DFT results

y-Y2Si2O7, Sb_Si defect (site 1 of 2), substitution level 1/8 | r²SCAN+rVV10 | net spin moment of the cell: 1 μB | largest spin moment on one atom: 0.177 μB
Pt5MnP (No. 123), Ag_Pt defect (11-fold site), substitution level 1/20 | DFT-PBEsol (remark: doubtful) | net spin moment of the cell: 18.06 μB
η-carbide-type Cu2Ti4O, Ge_Cu defect, substitution level 1/8 | HSEsol | net spin moment of the cell: 5.583 μB | largest spin moment on one atom: 0.550 μB
In4CdSb4Se (No. 8), neutral Sb_In defect (site 4 of 4), 30-atom host supercell | BEEF-vdW (remark: doubtful) | net spin moment of the cell: 0.222 μB | largest spin moment on one atom: 0.024 μB
CuSiF6 (P-1), O substituting for F (site 1 of 3), 16.7% O | TASK | net spin moment of the cell: 2 μB | largest spin moment on one atom: 0.854 μB
MnYGeO5 (No. 2), neutral Mn_Ge defect, 32-atom host supercell | r²SCAN+rVV10 | net spin moment of the cell: 5 μB | largest spin moment on one atom: 3.395 μB
Hf3Cr2C2N3 (R3m), P substituting for N (site 1 of 3), 1 in 12 | DFT-r2SCAN (remark: doubtful) | net spin moment of the cell: 17.6 μB
Cd4Mg2SSe5 (No. 6), Sb_Se defect (site 1 of 5), substitution level 1/10 | DFT-r2SCAN | net spin moment of the cell: 1 μB | largest spin moment on one atom: 0.338 μB